SevenNet-0 (machine-learned potential) gives InBPSb (space group R3m) (remark: doubtful: it relaxed to a cell whose proportions differ from the given one's by over 8%) a Voigt–Reuss–Hill shear modulus of 8.53 GPa, an aggregate Young's modulus Y (VRH) of 23.98 GPa, a second-order elastic constant C11 of 70.40 GPa, a second-order elastic constant C12 of 45.11 GPa, a second-order elastic constant C13 of 29.54 GPa and a second-order elastic constant C33 of 46.88 GPa.
SevenNet-0 (machine-learned potential) gives La2Pd2PSbO2 (space group P4mm) (remark: doubtful: it relaxed to a cell whose proportions differ from the given one's by over 8%) a Voigt–Reuss–Hill shear modulus of 28.51 GPa, an aggregate Young's modulus Y (VRH) of 76.88 GPa, a second-order elastic constant C11 of 126.8 GPa, a second-order elastic constant C12 of 68.68 GPa, a second-order elastic constant C13 of 68.34 GPa and a second-order elastic constant C33 of 101.7 GPa.